First-principles data

Formula & System & Method & Remark & Log10 of the uptake rate on Ru(0001) over that on HfO2 (150 °C) & Log10 of the uptake rate on Ru(0001) over that on HfO2 (250 °C) \\
\hline
bare Ru(0001) versus amorphous HfO2 with 6.7 OH per nm² & initial uptake of HfI4 after the inhibitor butylphosphonic acid (100 Pa; a full layer wherever it stays), precursor at 10 Pa & transition-state theory on r2SCAN+rVV10 (no better than guessing on published processes) & this method missed its lab check on sticking probabilities; first steps on ideal surfaces, not a film's selectivity; one patch of a glass that a learned potential made; this approach missed its lab check on selectivity; uptake on HfO2 is rough; uptake on Ru(0001) may be too low & -44.4 & -35.8 \\